DFT-r2SCAN gives Ti2MgO5 (space group Cmc21) an average on-site harmonic force constant for magnesium of 193 N/m, an average on-site harmonic force constant for titanium of 350 N/m and an average on-site harmonic force constant for oxygen of 223 N/m. r²SCAN+rVV10 predicts that K3SbSeS3 (space group R3c) has an average on-site harmonic force constant for potassium of 33 N/m, an average on-site harmonic force constant for antimony of 292 N/m, an average on-site harmonic force constant for selenium of 89 N/m and an average on-site harmonic force constant for sulfur of 102 N/m.